First-principles data

Crystal, Symmetry, Case, Theory, Remark, Result, lab value
Y2MnFeO6, P-6m2, -, PET-OMat-S (machine-learned potential), not the ground state, bulk modulus 156 GPa, -
Rb2B2VO6, R-3m, -, r2SCAN meta-GGA, -, net magnetic moment 0.09 μB/atom, -
AsIn3PSb, No. 156, -, DFT (PBE), -, formation energy -0.17 eV/atom, -
AgTa, No. 129, -, DFT (PBEsol), -, volume 17.3 Å³/atom, -
SnPtTe4, P2/m, -, PBE+D3(BJ), -, density 8.471 g/cm³; mean distance to the nearest neighbour 2.774 Å; lattice constant a 5.361 Å; lattice constant b 4.141 Å; lattice constant c 7.278 Å; β of the conventional cell 90.73 °, -
LuV4Cr3O12, C2/m, -, PBE+U, -, volume 10.6 Å³/atom, -
Ga2PdY, No. 65, -, PET-OMAD-S (machine-learned potential), -, bulk modulus 93 GPa, -
CdI2-type hafnium diselenide, -, "+3% (0001) biaxial strain, out-of-plane dimension fixed", HSE06@PBE, -, calculated band gap 1.24 eV, unstrained HfSe2 (P-3m1): band gap = 1.1 eV
manganese disulfide, No. 166, with the lattice vectors of TaS2, rev-vdW-DF2, -, density of states within about 0.2 eV of the Fermi level 0.314 states/eV per atom; mean Fermi velocity 2.014 10⁵ m/s; spin polarisation near the Fermi level -17.71 %; largest spin moment on one atom 2.854 μB, "unstrained MnS2 (pyrite, Pa-3): ordered moment = 5 μB (for Mn)"
Ga5P2As2Sb, I-4m2, -, DFT (PBE), -, hole mass (harmonic mean over directions) 0.110 m_e, -
ScPO4, I-4, -, DFT (PBE), -, lowest optical phonon at the zone centre (negative if imaginary) 13.42 cm⁻¹, -
tin diselenide, -, "2D sheet, +2.4% equibiaxial in-plane strain", revPBE, -, calculated smallest direct gap 1.146 eV, -